According to PBEsol, Ge1 Hf2 O8 Si1 (space group Immm, #71) has a ΔE_mix vs. Cmmm HfSiO₄ and Cmmm HfGeO₄ of 0.672 meV atom⁻¹ and a harmonic mean of the directional hole effective masses of 1.644 m_0.
At the PBE level, the (0001) face of C40 TaSi₂ (space group P6₄22, #181) (6.6 Å thick film) shows an electronic DOS in a window of about ±0.2 eV centered on the Fermi energy of 0.850 states/eV per atom.
At the r²SCAN level, the (0001) surface of hcp Pd (space group P63/mmc) (11.4 Å film) (remark: doubtful: it includes the strain energy of another functional's geometry) shows a surface energy σ of 1.39 J m-2. Measurements on Pd (fcc, Fm-3m) find a mean surface energy of 2.1 J/m².
At the PBE level, the (0001) face of O2 Sn1 (space group P3₂21, #154) (8.5 Å thick film) shows a mean nearest-neighbour distance of 1.973 Å, a film thickness (nucleus to nucleus) of 6.090 Å and a smallest interatomic separation of 1.937 Å.